Simulation summary

Ca2Pt3Ga4Sn (space group P-4m2)
functional: r2SCAN
plasma frequency ω_p: 5.20 eV
square root of the mean-square Fermi velocity: 7.04 ×10⁵ m/s
figure of merit ρ_0λ: 13.0 ×10⁻¹⁶ Ω m²
min. plasma freq.: 3.21 eV
maximum plasma frequency: 5.95 eV
product of resistivity and electron mean free path along the most favourable axis: 9.81 ×10⁻¹⁶ Ω m²

tetragonal FeZr10Sb5 (space group #97)
functional: r2SCAN
largest sphere-integrated spin magnetisation: 2.78 μB

Co5Se8 (space group F-43m)
functional: r2SCAN
modulus of elasticity in shear: 32.2 GPa
Young's modulus: 83.6 GPa
Poisson's ratio: 0.30
ρ_calc: 6.37 g/cc
hydrostatic bulk modulus: 69.7 GPa
universal anisotropic index: 0.02

monoclinic CoRb2Cl5 (space group #10)
functional: r2SCAN+U+rVV10 shifted to the HSE06 gap
calculated blueshift of the absorption onset from the bandgap: 0.06 eV
direct optical absorption onset E_onset at 10 μm⁻¹: 2.18 eV
α at 589 nm (direct transitions only): 3.6 per μm
ideal PCE at 0.5 μm absorber thickness (direct transitions only): 26.6 %